[DD-RSH-CAM] wurtzite cadmium(II) selenide [P63mc], substitutional vanadium impurity at the cadmium site: nearest-neighbour distance dNN of V (neighbour: Se), charge +1 = 2.48 Å, off-center displacement of V (charge state +1) = 0.01 Å, nearest-neighbour distance dNN of V (neighbour: Se), charge 0 = 2.59 Å, off-center displacement of V (charge state 0) = 0.13 Å